Simulation summary

Ga5Al3As8 (Cm), at 2 GPa / r2SCAN meta-GGA / cell parameter a 27.02 Å / b 3.966 Å / lattice parameter c 6.862 Å / theoretical density 4.804 g/cc / mean nearest-neighbour (NN) spacing 2.432 Å / min. As–1NN distance 2.429 Å
NaCaHfNbO6 (F-43m) / DFT (PBEsol) / conduction-band effective mass 0.48 m0
KTiTe<sub>2</sub> (R3m), lattice parameters set to KZrTe<sub>2</sub> values / TPSS / near-Fermi-level density of states (DOS, window half-width ≈ 0.2 eV) 0.668 states/eV per atom / Fermi-surface average of v<sub>F</sub> 1.015 10⁵ m/s / spin polarisation near the Fermi level 99.10 % / highest spin magnetic moment among all atomic sites 0.889 μ_B
In<sub>3</sub>Ga<sub>4</sub>AlP<sub>8</sub> (Pm), sheared by +4.5% between the [100] and [010] axes / r2SCAN meta-GGA / mean nearest-neighbour (NN) spacing 2.392 Å / min. In–1NN distance 2.490 Å / maximum distance from In to its first-shell neighbors 2.559 Å
SrCd2Cl6 (C2/m) / DFT (PBEsol) / calculated direct band gap 3.516 eV
YFeGa (P4/nmm), -2% biaxial strain in the (110) plane / DFT (PBEsol) / volume 18 A^3/atom
NaCu<sub>2</sub>InTiSe<sub>4</sub> (P-42m) / r2SCAN meta-GGA / volume 27 A^3/atom
W3MoO12 (I4mm) / HSE06 hybrid DFT / calculated energy band gap 1.5 eV
In4GaPSb4 (R3m) / vdW-DF-cx / enthalpy of formation 0.0 eV atom⁻¹
Al<sub>2</sub>SeS (Cm) / DD-r2SCANH / calculated direct band gap 3.659 eV
Hf<sub>2</sub>CSe MAX phase / DFT (PBEsol) (remark: without LO-TO splitting) / highest Γ-point phonon frequency 600 cm⁻¹
NaYSn<sub>2</sub>O<sub>6</sub> (P4/mmm), lattice parameters set to NaLaSn<sub>2</sub>O<sub>6</sub> values / DFT (PBEsol) / conduction-band effective mass 0.21 m0
Pb<sub>6</sub>HgSTe<sub>6</sub> (R3m) / r2SCAN meta-GGA / enthalpy of formation -0.4 eV atom⁻¹
TaCu<sub>5</sub> (C2/m) / r2SCAN meta-GGA / near-Fermi-level density of states (DOS, window half-width ≈ 0.2 eV) 0.361 states/eV per atom
FePt<sub>6</sub>Ag (P4/mmm) / DFT (PBEsol) / near-Fermi-level density of states (DOS, window half-width ≈ 0.2 eV) 0.930 states/eV per atom / spin polarisation near the Fermi level -7.41 % / highest spin magnetic moment among all atomic sites 3.185 μ_B / orbital magnetic moment μ<sub>L</sub> of the most magnetic species 0.053 μ_B
RbAsS3 (Immm), same cell size and shape as CsAsS3 / M06-SX / calculated direct band gap 2.994 eV / hole effective mass (harmonic mean over directions) 1.357 m0